Calculated properties

compound, space group, method, result
PaSe2Cl, Cmcm, optB86b-vdW, magnetic moment 0.00 μB per atom
W2Mn2FeB5, Cmcm, DFT (r2SCAN), magnetic moment 0.74 μB per atom
GdPtAl3, I4mm, DFT (r2SCAN), enthalpy of formation -0.88 eV atom⁻¹
Li7MoTc5O24, Pmn21, DFT (r2SCAN), density ρ 3.58 g/cc; ΔE vs. competing phases 12 meV/atom; energy of cohesion 5.02 eV atom⁻¹